α-cristobalite SiO2 cut along the (101) plane and hydroxylated to 4.9 Q³ Si–OH groups per nm², etch step (*NH)SiF3 + H2O(g) → *NH2 + SiF3(OH)(g) (H2O breaking the last Si-N back bond), 1.63 nm² surface cell by r2SCAN+rVV10 (remark: this method missed its lab check on barriers; the reference surface relaxed to a lower form) -> energy of the transition state with respect to the infinitely separated reactants 0.64 eV
MoN [Pnma], Br trapped at a vacancy of Mo, Br next to 5 Mo and 6 N, host N displaced off the lattice sites by RPBE on rescaled r2SCAN geometries (remark: not checked against measurements; the small cell strains the interstitial, raising its energy; the small cell strains the trapped impurity, raising its energy) -> interstitial Br–vacancy binding energy without zero-point correction (positive = attractive) 2.33 eV, energy released when the vacancy captures an interstitial Br atom (positive if exothermic, with r²SCAN zero-point correction) 2.34 eV